Computed values

| compound | symmetry | case | theory | remark | result |
|---|---|---|---|---|---|
| C40 VSi₂ | P6₄22, #181 | dilute B_Si | r2SCAN meta-GGA | with a chemical potential of -0.29 eV for the replaced atom | heat of solution from its element 1.01 eV |
| Ba3(BO3)As | P63/mmc | K on Ba's site, site 4f at 1/3 2/3 0.6, in the growth that favours it most | r2SCAN with HSE06 band edges | further charges may be stable | formation energy with Fermi level at valence band top (charge 0) 0.62 eV; formation energy with Fermi level at valence band top (charge -1) 0.91 eV |
| KTlO₂ | R3̄m, #166 | Mg_Tl, in the growth that favours it most | r2SCAN with HSE06 band edges | further charges may be stable | formation energy with Fermi level at valence band top (charge +1) 1.10 eV; formation energy with Fermi level at valence band top (charge 0) 1.60 eV; formation energy with Fermi level at valence band top (charge -1) 2.46 eV |
| (001) Sr₂Pd₃CuSn₄ surface | P4̄m2, #115 | top layer half a layer of Sr, then Sn and, on the other side, top layer half a layer of Sr, then Pd | r2SCAN meta-GGA | - | mean surface energy 1.00 J/m²; mean tensile surface stress averaged over directions -0.2 N/m |